First-principles data

| Formula | Space group | Case | Method | Mean density of states in a window of roughly ±0.2 eV centred on EF [states/eV per atom] | Spin polarization near EF [%] | Largest atomic spin magnetic moment [Bohr magnetons] |
|---|---|---|---|---|---|---|
| Zn2Pd3Ti(110) surface | P4/mmm, No. 123 | 8.1 Å thick film | AM05 | 0.795 | 9.07 | 0.459 |